Calculated properties

triclinic SrBi2HfS4O2 [P1]
functional: PBEsol
formation energy: -1.49 eV/atom

tetragonal LuCuAs2 [P4/nmm], (100) surface plane, 5.7 Å film
functional: r²SCAN
DOS within ~0.2 eV of E_F: 0.479 states/eV per atom

orthorhombic In3AlPSb3 [Pmm2], P(i)^0 defect, 32-atom cell
functional: r²SCAN
largest displacement of a host atom: 1.254 Å

CaZnAsCl, Se(Cl) defect in a sheet, 1 in 8
functional: PBEsol
remark: doubtful: the moment doesn't fit the electron count, so bands are partly filled on this k-mesh
cell spin magnetic moment: 0.546 μB
highest spin magnetic moment among all atomic sites: 0.048 μB

rhombohedral MgZnGa4O8 [R3m], Al(Ga) defect (4-fold site), 1 in 16
functional: GW (G0W0@HSE06)
calculated width of the largest electronic gap close to E_F: 5.085 eV
calculated energy gap between occupied and unoccupied states: 5.085 eV
measured: undoped Zn0.5Mg0.5Ga2O4 (alloy, spinel, Fd-3m): optical gap 4.75 eV (single crystal, 298 K, direct, from α² extrapolation, optical absorption)

rhombohedral CdO (cadmium monoxide) [R3m], Bi(Cd) defect (site 2 of 3), 1 in 21
functional: HSE06
calculated width of the largest electronic gap close to E_F: 1.238 eV
calculated energy gap between occupied and unoccupied states: 0.000 eV
measured: CdO (Fm-3m): optical gap 2.29 eV (polycrystal, direct, Burstein-shifted, electron concentration 0.9 to 1.6e20 cm-3, photocurrent quantum yield spectra)

orthorhombic Ca2Zn3Ga4Si [C222], Hg(Ga) defect (site 2 of 3), 1 in 12
functional: PET-MAD-S 1.6 (machine-learned potential)
substitutional energy: 0.37 eV

tetragonal CaMg5Sc4 [P4/mmm], V(Mg)^0 defect (site 2 of 3), 40-atom cell, from the pure elements
functional: PET-MAD-S 1.6 (machine-learned potential)
defect formation enthalpy ΔH_f: 1.33 eV

orthorhombic Ti6CrMn3Ir2 [Amm2]
functional: PBEsol
mean atomic volume: 13.5 Å^3/atom

tetragonal GdScSb [P4/nmm], (001) surface plane, 8.2 Å film
functional: PBEsol+SOC
work function φ: 2.49 eV

orthorhombic NbW [Amm2], (010) surface plane, 11.2 Å film
functional: HSE12s
remark: doubtful
DOS within ~0.2 eV of E_F: 0.799 states/eV per atom

monoclinic K2Cd3SnP4 [Cm]
functional: r²SCAN
smallest interatomic separation: 2.500 Å

MgTaPt2, (110) film, about 12 Å thick, with In for the outermost Mg
functional: r²SCAN
remark: doubtful
DOS within ~0.2 eV of E_F: 0.457 states/eV per atom

HfZrCN [I-4m2], (100) surface, 9.2 Å film
functional: PBEsol
calculated E_gap: 0.00 eV

InGa2Sn [P4/nmm], (100) surface, 4.9 Å film
functional: r²SCAN
surface formation energy: 0.33 J/m2

monoclinic InAl3P2As2 [Cm]
functional: PET-MAD-S 1.6 (machine-learned potential)
incompressibility: 69 GPa

monoclinic Mo2Co3Rh3 [Pm]
functional: PBEsol
formation energy: -0.16 eV/atom

TiPd2Zn [I4/mmm], Zr substituting for Ti, 1 in 8
functional: r²SCAN
unit cell dimension a: 3.969 Å
lattice parameter c: 7.477 Å
mean dopant-site bond length (CN = 12): 2.799 Å
volume change per atom: 1.325 %

LaAuAs [P63/mmc], (11-20) surface, 6.6 Å film
functional: HSE06
work function φ: 3.54 eV

monoclinic AgCdAlTe3 [Cm], Ga(Cd) defect, 1 in 6
functional: PBEsol
substitutional energy: 0.94 eV

triclinic ZnIn4Ga5 [P1], Tl(Ga) defect (site 2 of 5), 1 in 15
functional: r²SCAN
remark: doubtful
substitutional energy: 0.17 eV

Cs2AgVS4 [Fddd], (010) surface, 10.5 Å film
functional: PBEsol
calculated E_g^dir: 0.748 eV

Ti5Mn4Co [P4/mmm]
functional: PBEsol
DOS within ~0.4 eV of E_F: 0.996 states/eV per atom
spin polarisation in the vicinity of the Fermi level: -24.30 %
highest spin magnetic moment among all atomic sites: 0.842 μB

orthorhombic Nb2Co3Cu [Ama2], (010) surface plane, 12.3 Å film
functional: r²SCAN
work function φ: 4.17 eV

WRuCu2Al6 [Amm2], neutral Ru-on-Al antisite (site 3 of 6), 30-atom cell, from the pure elements
functional: r2SCAN+D3(BJ)-ATM
defect formation enthalpy ΔH_f: -0.67 eV

LuScO3 [P63/mmc], Y substituting for Sc, 1 in 6
functional: PBEsol
substitutional energy: 0.41 eV

orthorhombic ZrGe2Si3N8 [Imm2], C(N) defect (next to 1 Ge and 3 Si), 1 in 16
functional: PBEsol
substitutional energy: 3.42 eV

orthorhombic NbSe5 [Cmcm], freestanding sheet, 2 layers
functional: r2SCAN+D3(BJ)
remark: doubtful
work function φ: 4.37 eV

cubic Zr3Ag [Pm-3n], Cu(Ag) defect, 1 in 8
functional: r²SCAN
substitutional energy: 0.15 eV

tetragonal ZrTiPd2Cu2In2 [P-4m2], Pb(In) defect (14-fold site), 1 in 8
functional: HSE06
remark: doubtful: it includes the strain energy of another functional's geometry
substitutional energy: 0.55 eV

orthorhombic Ba2IrO3 [Immm]
functional: PBEsol
mean atomic volume: 16.9 Å^3/atom

trigonal CdZn2Te3 [P3m1], Cl(Te) defect (site 1 of 6), 1 in 18
functional: r²SCAN
unit cell dimension a: 4.438 Å
lattice parameter c: 21.69 Å
mean dopant-site bond length (CN = 4): 2.688 Å
volume change per atom: 0.355 %